Calculated properties

At the ωB97M-V//ωB97X-D3(BJ) level, the gas-phase ion-pair formation e⁻ + Zn(acac)2 → Zn(acac)⁺ + acac⁻ + e⁻ (acac: acetylacetonato) (remark: not checked against measurements) shows a 0 K thermochemical threshold energy of 8.34 eV.

According to r2SCAN-D4//ωB97X-D3(BJ), the gas-phase dissociative ionization e⁻ + SiMe3(OtBu) → SiMe2(OtBu) + CH3⁺ + 2 e⁻ (remark: not checked against measurements) has a 0 K thermochemical threshold energy of 13.77 eV.

At the PBE0-D3(BJ)//ωB97X-D3(BJ) level, the gas-phase dissociative electron attachment e⁻ + SnH3(OH) → SnH3⁻ + OH (remark: not checked against measurements) shows a 0 K thermochemical threshold energy of 1.87 eV.

According to B2GP-PLYP-D3(BJ)//ωB97X-D3(BJ), the gas-phase dissociative electron attachment e⁻ + GaBr3(thf) → GaBr3⁻ + THF (thf: tetrahydrofuran) (remark: not checked against measurements) has a 0 K thermochemical threshold energy of -0.75 eV.

According to CCSD(T)//ωB97X-D3(BJ), the gas-phase dissociative electron attachment e⁻ + GaMe(NH2)2 → Ga(NH2)2 + CH3⁻ (remark: not checked against measurements) has a 0 K thermochemical threshold energy of 3.34 eV.

According to r2SCAN-D4//ωB97X-D3(BJ), the F⁻ + WF4(SH)⁺ ion-pair channel of gas-phase WF5(SH) under electron impact (remark: not checked against measurements) has a 0 K thermochemical threshold energy of 9.78 eV.

According to r2SCAN-D4//ωB97X-D3(BJ), the electron-induced loss of a singly charged fluorine cation from gas-phase OsF3 leaving neutral OsF2 and 2 free electrons (remark: not checked against measurements) has a 0 K thermochemical threshold energy of 21.66 eV.

According to B2GP-PLYP-D3(BJ)//ωB97X-D3(BJ), the gas-phase dissociative electron attachment e⁻ + ReO2Br → ReO2⁻ + Br (remark: not checked against measurements) has a 0 K thermochemical threshold energy of 1.94 eV.

According to B2GP-PLYP-D3(BJ)//ωB97X-D3(BJ), the gas-phase dissociative ionization e⁻ + Al(NEt2) → Al⁺ + NEt2 + 2 e⁻ (remark: not checked against measurements) has a 0 K thermochemical threshold energy of 9.59 eV.

According to CCSD(T)//ωB97X-D3(BJ), the gas-phase dissociative electron attachment e⁻ + CF3CH=CHCF3 → CF3CHCH⁻ + CF3 (parent molecule: (E)-1,1,1,4,4,4-hexafluoro-2-butene) (remark: not checked against measurements) has a 0 K thermochemical threshold energy of 3.07 eV.

At the PBE0-D3(BJ)//ωB97X-D3(BJ) level, the gas-phase dissociative ionization e⁻ + TeOF → TeF⁺ + O + 2 e⁻ (remark: not checked against measurements) shows a 0 K thermochemical threshold energy of 13.00 eV.

At the PBE0-D3(BJ)//ωB97X-D3(BJ) level, the gas-phase dissociative electron attachment e⁻ + MoMeCl5 → MoCl5⁻ + CH3 (remark: not checked against measurements) shows a 0 K thermochemical threshold energy of -3.70 eV.

According to B2GP-PLYP-D3(BJ)//ωB97X-D3(BJ), the gas-phase dissociative ionization e⁻ + InBr3(PMe3) → InBr2(PMe3)⁺ + Br + 2 e⁻ (remark: not checked against measurements) has a 0 K thermochemical threshold energy of 9.72 eV.

According to r2SCAN-D4//ωB97X-D3(BJ), dissociative electron ionisation of an isolated MoOFCl molecule into MoOF⁺, atomic chlorine and 2 outgoing electrons (remark: not checked against measurements) has a 0 K thermochemical threshold energy of 13.01 eV.

According to B2GP-PLYP-D3(BJ)//ωB97X-D3(BJ), the gas-phase dissociative electron attachment e⁻ + Mg(vinyl)2 → Mg(vinyl) + C2H3⁻ (remark: not checked against measurements) has a 0 K thermochemical threshold energy of 2.44 eV.

According to B2GP-PLYP-D3(BJ)//ωB97X-D3(BJ), the gas-phase dissociative electron attachment e⁻ + AlCl2(NHtBu) → AlCl2⁻ + NHtBu (remark: not checked against measurements) has a 0 K thermochemical threshold energy of 2.06 eV.

According to PBE0-D3(BJ)//ωB97X-D3(BJ), the reaction SiCl3(NSi2H6)(g) + e⁻ → SiCl3(g) + NSi2H6⁻(g) (remark: not checked against measurements) has a 0 K thermochemical threshold energy of 1.89 eV.

At the PBE0-D3(BJ)//ωB97X-D3(BJ) level, the H⁻ + Ta(O)H⁺ ion-pair channel of gas-phase Ta(O)H2 under electron impact (remark: not checked against measurements; a ground state's spin is unsure) shows a 0 K thermochemical threshold energy of 10.38 eV.

According to B2GP-PLYP-D3(BJ)//ωB97X-D3(BJ), electron ionization of gaseous W(CO)4(OH2) with neutral loss of W(CO)4 to leave H2O⁺ and 2 free electrons (remark: not checked against measurements) has a 0 K thermochemical threshold energy of 13.69 eV.

According to ωB97M-V//ωB97X-D3(BJ), the gas-phase ion-pair formation e⁻ + GeH3(OiPr) → GeH3⁻ + OiPr⁺ (rearranged) + e⁻ (remark: not checked against measurements) has a 0 K thermochemical threshold energy of 7.63 eV.

According to r2SCAN-D4//ωB97X-D3(BJ), the S⁻ + VS⁺ ion-pair channel of gas-phase VS2 under electron impact (remark: not checked against measurements) has a 0 K thermochemical threshold energy of 9.96 eV.

According to CCSD(T)//ωB97X-D3(BJ), the electron-induced loss of a singly charged bromine cation from gas-phase YOBr leaving neutral YO and 2 free electrons (remark: not checked against measurements) has a 0 K thermochemical threshold energy of 15.70 eV.

At the r2SCAN-D4//ωB97X-D3(BJ) level, ion-pair production in the gas phase (e + ZrF4(OH2) → H2O⁺ + ZrF4⁻ + e) (remark: not checked against measurements) shows a 0 K thermochemical threshold energy of 12.48 eV.

According to B2GP-PLYP-D3(BJ)//ωB97X-D3(BJ), the gas-phase dissociative ionization e⁻ + ZnCl(NH2) → ZnCl⁺ + NH2 + 2 e⁻ (remark: not checked against measurements) has a 0 K thermochemical threshold energy of 12.38 eV.

According to r2SCAN-D4//ωB97X-D3(BJ), the gas-phase dissociative electron attachment e⁻ + TiCl2(NMe2) → TiCl(NMe2) + Cl⁻ (remark: not checked against measurements) has a 0 K thermochemical threshold energy of 1.41 eV.

According to CCSD(T)//ωB97X-D3(BJ), dissociative electron attachment to gas-phase CClBrI2 yielding I⁻ and CClBrI (remark: not checked against measurements) has a 0 K thermochemical threshold energy of -1.33 eV.

According to CCSD(T)//ωB97X-D3(BJ), the gas-phase dissociative ionization e⁻ + PtF3 → PtF2 + F⁺ + 2 e⁻ (remark: not checked against measurements) has a 0 K thermochemical threshold energy of 19.50 eV.

According to r2SCAN-D4//ωB97X-D3(BJ), the gas-phase dissociative ionization e⁻ + GaCl2(OSiMe3) → GaCl(OSiMe3) + Cl⁺ + 2 e⁻ (remark: not checked against measurements) has a 0 K thermochemical threshold energy of 17.21 eV.

At the PBE0-D3(BJ)//ωB97X-D3(BJ) level, the electron-induced loss of a singly charged hydrogen cation from gas-phase BH2(PH3) leaving neutral BH(PH3) and 2 free electrons (remark: not checked against measurements) shows a 0 K thermochemical threshold energy of 17.69 eV.

According to r2SCAN-D4//ωB97X-D3(BJ), the gas-phase dissociative electron attachment e⁻ + BMe2(NHMe) → BMe(NHMe)⁻ + CH3 (remark: not checked against measurements) has a 0 K thermochemical threshold energy of 4.11 eV.

At the ωB97M-V//ωB97X-D3(BJ) level, the gas-phase dissociative ionization e⁻ + CH2Cl → CH2 + Cl⁺ + 2 e⁻ (remark: not checked against measurements) shows a 0 K thermochemical threshold energy of 17.09 eV.

According to r2SCAN-D4//ωB97X-D3(BJ), the gas-phase dissociative electron attachment e⁻ + Rh(EtCp)(C2H4) → Rh(EtCp)⁻ + C2H4 (remark: not checked against measurements) has a 0 K thermochemical threshold energy of 1.37 eV.